C adatom on Rh(111) / rev-vdW-DF2 / shortest bond from adsorbate C to surface Rh: 1.89 Å
zirconium platinum antimonide Zr6PtSb2 [No. 189], after r2SCAN structural relaxation / r2SCAN + SOC + Boltzmann transport with a constant mean free path (remark: the same calculation in r2SCAN missed its lab check; so anisotropic that a polycrystal's value can lie far from the mean) / ordinary weak-field Hall coefficient at 295 K (negative if electron-like) (field along a): -0.013 ×10⁻¹⁰ m³/C / ordinary weak-field Hall coefficient at 295 K (negative if electron-like) (field along c): 21.4 ×10⁻¹⁰ m³/C / ordinary weak-field Hall coefficient at 295 K (negative if electron-like) (averaged over directions): 7.13 ×10⁻¹⁰ m³/C
SiHCl3 on Si-terminated h-MoSi2(10-11) / detailed balance with unit sticking on r2SCAN+rVV10//rev-vdW-DF2 (remark: the same calculation in rev-vdW-DF2 missed its lab check on binding energies) / log10 of the desorption rate constant in s⁻¹ (200 °C): 12.0 / log10 of the desorption rate constant in s⁻¹ (300 °C): 12.6 / log10 of the desorption rate constant in s⁻¹ (400 °C): 13.0
single Ir impurity atom in fluorosilicate glass (FSG) (SiOF) with 7% F, EF at midgap / DD-PBE0 on r2SCAN geometries (remark: not checked against measurements; the glass is a bond-switching model) / most stable charge state: 1 e
reaction Ru(cyclo[CCHCHCHCHCH])(chd)* → Ru(chd)* + cyclo[CCHCHCHCHCH]* on Ru/Si-terminated CsCl-type RuSi(110), chd: 1,3-cyclohexadiene / harmonic transition-state theory on optB88-vdW//rev-vdW-DF2 (remark: the same calculation in rev-vdW-DF2 missed its lab check on barriers) / log10 of the forward rate constant in s⁻¹ (200 °C): 5.1 / log10 of the forward rate constant in s⁻¹ (300 °C): 6.5 / log10 of the forward rate constant in s⁻¹ (400 °C): 7.5 / log10 of the backward rate constant in s⁻¹ (300 °C, per site at unit coverages): 7.6
Mo overlayer of adatoms on Si-terminated Mo5Si3(110), surface cell area 1.01 nm² / rev-vdW-DF2 (remark: not checked against measurements; at best metastable in rev-vdW-DF2; lies above a mixture of thinner and denser layers in rev-vdW-DF2) / mean formation energy per adsorbate (15.9 per nm², against Mo(s)): 0.69 eV
an isolated pair of neutral Mn and As atoms, lowest electronic state found, positive if the As end is positive / scalar-relativistic r2SCAN / dipole moment (0.6 Å apart): 0.84 D / dipole moment (0.7 Å apart): 1.74 D / dipole moment (0.8 Å apart): 0.87 D / dipole moment (0.9 Å apart): 0.70 D / dipole moment (1 Å apart): -0.31 D / dipole moment (1.1 Å apart): 0.00 D
NH3 binding to [In(NH3)2(H2O)4]³⁺ in water (giving [In(NH3)3(H2O)3]³⁺ + H2O) / PBE0-D3(BJ)/SMD//B3LYP-D4 with 12 explicit outer waters (remark: the same calculation in ωB97M-V/SMD missed its lab check; the method's mean absolute error on like measurements is 2.2 log units) / log10 of the binding constant at 25 °C: 4.1
hydroxylated α-cristobalite SiO2(101) (single silanols, 4.9 OH/nm²), adsorbed product of the step Sn-O-H* + HfCl4 → Sn-O-HfCl3* + HCl (earlier: SnCl4 binds at O-H and loses Cl as HCl, then H2O replaces the grafted group's Cl with OH, releasing HCl (three times)), coverage 0.61 × 10¹⁴ cm⁻² / r2SCAN on r2SCAN+rVV10 geometries (remark: the product may have lower forms) / shift of the vacuum level by the adsorbate (relative to the adsorbate-free surface): 0.04 eV
*HfNCl2 + *H → *HfNCl + *HCl on the mixed Hf/N-terminated HfN(100) surface / harmonic transition-state theory on optB88-vdW//rev-vdW-DF2 (remark: the same calculation in rev-vdW-DF2 missed its lab check on barriers; the program warned about an electronic state; freeing the products takes more than this barrier; a much lower path may exist; only an estimate, as no saddle converged; a reactant or product has no intact minimum) / log10 of the forward rate constant in s⁻¹ (200 °C, per site at unit coverages): -20.6 / log10 of the forward rate constant in s⁻¹ (300 °C, per site at unit coverages): -14.6 / log10 of the forward rate constant in s⁻¹ (400 °C, per site at unit coverages): -10.4
vanadium nitride [No. 187], Co solute, chemical potentials bounded by the elemental phases or spontaneous vacancy formation, competing compounds not considered / PBEsol on r2SCAN geometries (remark: not checked against measurements) / equilibrium activation energy of diffusion as an interstitial, from its most stable site (V-rich): 6.43 eV / equilibrium activation energy of diffusion as an interstitial, from its most stable site (N-rich): 9.19 eV
amorphous In-Ga-O with In:Ga = 1:5, Ga atom (bonded to 5 O; 3.49 Å from the defect) at interstitial H (charge +1; as a hydroxyl; nearest metals Ga at 2.3 Å, Ga at 2.6 Å, Ga at 2.6 Å, Ga at 2.7 Å and Ga at 2.9 Å) / HSE06 on r2SCAN geometries (remark: such values missed their lab check; a learned potential made the glass) / quadrupole coupling C_Q of ⁷¹Ga: 9.8 MHz
tetragonal (P42/nmc) HfO2, clamped to the polar phase's (001) plane at -3% biaxial strain, in its own lowest orientation / r2SCAN+rVV10 / density: 10.834 g/cm³ / effective polar phonon frequency: 186 cm-1
low-density amorphous structure of InGaZnO4 at 5.24 grams per cubic centimetre, O atom (neighbours Ga at 1.86 Å (which has 4 O), Zn at 1.95 Å (4 O), In at 2.11 Å (5 O)), defect-free, melt-quenched sample 1, broadened by 1 eV, energy scale aligned to the experimental peak of ZnO / LAK with a full core hole on r2SCAN geometries (remark: not checked against measurements; a learned potential made the glass) / peak cross-section of the O K-edge absorption (1st of 3 peaks): 0.96 Mb / peak cross-section of the O K-edge absorption (2nd of 3 peaks): 0.92 Mb / peak cross-section of the O K-edge absorption (3rd of 3 peaks): 0.38 Mb
bare copper(111), tetrakis(tert-butoxo)hafnium adsorbed on a full inhibitor layer of butylphosphonic acid (bound by BuPO3H2 → PC4H10O3* + ½ H2; 5.4 per nm²), less one molecule per cell,, 1.48 nm² surface unit cell, gas-phase pressure of 10 Pa / transition-state theory on optB88-vdW//r2SCAN+rVV10 (remark: not checked against measurements; the reference layer relaxed to a lower form; with estimated vibrations) / log10 of the equilibrium fractional coverage by the intact molecule, ignoring reactions (250 °C): -7.2
Ge_Zr in ZrSi2(021) (Si-terminated, site depth 1.1 Å), axes c < a < b, Ge relaxes off the site / BEEF-vdW on rescaled rev-vdW-DF2 geometries (remark: the same calculation in rev-vdW-DF2 missed its lab check on pure metals; metastable, as a structure with a displaced host atom lies lower) / substitution energy (Ge taken from solid Ge, Zr returned to solid Zr): 3.39 eV
Si(100)-(2×1), with one F on each dimer atom, one impact of a neutral 15 eV Ar atom, incident along the normal, aimed at a point 0.1 Å from the highest Si atom, on a line that passes 0.59 Å from F 1.5 Å above the top and 0.10 Å from Si at the top, slab at 0 K / r2SCAN molecular dynamics (remark: not checked against measurements; one trajectory, not a mean) / number of the slab's bonds left broken (between the atoms that remain, after relaxing): 2 / number of new bonds in the slab (between the atoms that remain, after relaxing): 2
amorphous In-Zn-O with In:Zn = 5:1, O atom (bonded to 2 In and 2 Zn; to 3 In and 1 Zn without the defect; 2.93 Å from the defect) at an O vacancy holding two H (charge 0; as two H on metals; the missing O was bonded to 4 In and 1 Zn; nearest metals Zn at 1.7 Å, In at 2.4 Å, In at 2.6 Å, In at 2.7 Å and In at 2.7 Å) / LAK on r2SCAN geometries (remark: such values missed their lab check; a learned potential made the glass) / quadrupole coupling C_Q of ¹⁷O: -1.83 MHz
amorphous In-Zn-O with In:Zn = 1:2, H atom (neighbours Zn at 1.69 Å (which has 4 O), Zn at 1.82 Å (3 O), In at 2.13 Å (4 O); nearest O at 2.53 and 2.58 Å) at interstitial H (charge -1; as H on metal; nearest metals Zn at 1.7 Å, Zn at 1.8 Å, In at 2.1 Å, Zn at 3.1 Å and Zn at 3.7 Å) / HSE06 on r2SCAN geometries (remark: such values missed their lab check, which had only other elements; a learned potential made the glass; usually not the lowest form at this charge) / quadrupole coupling C_Q of ²H: 0.056 MHz / field-gradient asymmetry η: 0.61
electron-attachment-induced cleavage of vapor-phase BH3(PH3) into neutral BH2(PH3) and the atomic hydrogen anion / ωB97M-V//ωB97X-D3(BJ) (remark: not checked against measurements) / thermochemical threshold energy at 0 K: 3.18 eV
gaseous TiCl(OH), name: chloro(hydroxo)titanium / r2SCAN-D4//ωB97X-D3(BJ) (remark: not checked against measurements) / vertical ionization energy: 7.64 eV / adiabatic ionization energy: 7.35 eV / vertical electron affinity: 0.64 eV / adiabatic electron affinity: 0.69 eV / anion vertical detachment energy: 0.71 eV
sapphire (aluminum oxide), pair made of an Al monovacancy and a Si-for-Al substitution, q = -2 / r2SCAN meta-GGA / Bader charge of Al (one atom 1.1 Å from the defect's centre): 2.51 e / Bader charge of O (mean over 3 atoms 1.7 Å from the defect's centre): -1.67 e / Bader charge of O (mean over 3 atoms 2.6 Å from the defect's centre): -1.67 e / Bader charge of O (mean over 3 atoms 2.7 Å from the defect's centre): -1.64 e / Bader charge of O (mean over 3 atoms 4.6 Å from the defect's centre): -1.66 e / Bader charge of O (mean over 3 atoms 4.7 Å from the defect's centre): -1.64 e
GaN(0001) surface with hydrogen adatoms, reaction Al(CH3)3(g) + H* → Al(CH3)2* + CH4(g) (exchange with a surface group; the molecule's C atom bonds to the surface group's H atom, and the rest of the molecule stays on the surface) at a surface Ga atom, 0.75 ML H coverage, 1.05 nm² surface cell / transition-state theory on RPBE//r2SCAN+rVV10 (remark: not checked against measurements; other bonds change too) / log10 of the rate of crossing the barrier in s⁻¹ (from the gas at 1 Torr, per free site, 700 °C): -8.7 / log10 of the rate of crossing the barrier in s⁻¹ (from the gas at 1 Torr, per free site, 900 °C): -7.2 / log10 of the rate of crossing the barrier in s⁻¹ (from the gas at 1 Torr, per free site, 1100 °C): -6.2
the aqueous cleavage of the Si-O bond of SiF3-OSi(OH)3 (a cluster model of SiO2) by NH2OH (by its O), 3 further explicit waters, etchant at 1 mol/L, an alternative to the lowest path found, associative path / PBE0-D3(BJ)/SMD//B3LYP-D4 (remark: this method missed its lab check) / Gibbs energy barrier at 25 °C (largest rise from the reactants or any minimum reached first): 58.9 kJ/mol
gas-phase reaction [InMe2(vinyl)]2 → 2 InMe2(vinyl) / PBE0-D3(BJ) (remark: not checked against measurements) / dissociation enthalpy at 298 K: 82.3 kJ/mol / reaction entropy at 298 K and 1 bar: 201 J/(mol K)
AlN [P63mc], cleavage through a sheet of interstitial He in the (10-10) plane, wurtzite structure, 1.62 He per nm² or 1 per 4 primitive cells of the plane, neutral cell, cut between atomic planes 1.79 Å apart, with Al and N outermost on both sides / r2SCAN meta-GGA (remark: not checked against measurements; may depend on the slab's thickness) / change in the relaxed work of separation per He atom (its segregation energy from the crystal to the new surface, negative if it embrittles): -2.15 eV / relative change in the relaxed work of separation (from the pure crystal's): -11.5 % / relaxed work of separation (both faces together): 4.29 J/m²
bare TiN(100) surface, reaction [CH3O]* + Ru(PhEt)(Et-chd) → [CH3O]Ru(PhEt)* + Et-chd (Ru(PhEt)(Et-chd) = (1-ethyl-1,4-cyclohexadiene)(ethylbenzene)ruthenium) at a full inhibitor layer of trimethoxy(propyl)silane (bound by Si(nPr)(OMe)3 → SiC5H13O2* + CH3O*; 1.7 per nm²), 1.78 nm² surface unit cell, gas-phase pressure of 10 Pa / transition-state theory on r2SCAN+rVV10 (remark: not checked against measurements; a spectator ligand has slipped on or left its metal; the separated products may be too high; with estimated vibrations) / Arrhenius activation energy of desorption of the gaseous product (250 °C): 0.65 eV / log10 of the prefactor of desorption of the gaseous product in s⁻¹ (250 °C): 14.5 / log10 of the rate constant of desorption of the gaseous product in s⁻¹ (250 °C): 8.2
TiO2 (rutile), (111)-oriented film at 25% of the full misfit strain on WO2, C2/c symmetry, axes of the ideal rutile cell, a ≤ b / PBEsol on r2SCAN+rVV10 geometries (remark: not checked against measurements) / mean Born effective charge of Ti along a: 6.01 e / mean Born effective charge of Ti along b: 6.01 e / mean Born effective charge of Ti along c: 7.57 e / mean Born effective charge of O along a: -3.01 e / mean Born effective charge of O along b: -3.01 e / mean Born effective charge of O along c: -3.78 e
the intermediate in the aqueous oxidation of the Si-Si bond of SiH2(OH)-Si(SiH3)3 (a cluster model of silicon) by peracetic acid, 3 further explicit waters, etchant at 1 mol/L, multistep oxidation; at this point: adduct / B3LYP-D4/C-PCM / Si-Si distance (bond to the leaving group): 2.385 Å
gas-phase dissociation SbEtCl2⁻ → SbCl2⁻ + C2H5 / ωB97M-V//ωB97X-D3(BJ) (remark: not checked against measurements; a ground state's spin is unsure) / dissociation energy at 0 K: 2.11 eV
bromellite (beryllium oxide), B-for-Be substitution, q = +1 / r2SCAN meta-GGA / Bader charge of O (mean over 4 atoms 1.5 Å from the defect's centre): -1.69 e / Bader charge of Be (mean over 11 atoms 2.7 Å from the defect's centre): 1.72 e
(111) face of bare platinum, ordered monolayer of the thiol C18H38S (R-SH → RS* + ½ H2, R = octadecyl), 5 molecules/nm², 1 per cell / optB88-vdW on rev-vdW-DF2 geometries (remark: not checked against measurements) / reaction energy per molecule (from the uncoated surface and the gas, negative if favourable): -3.35 eV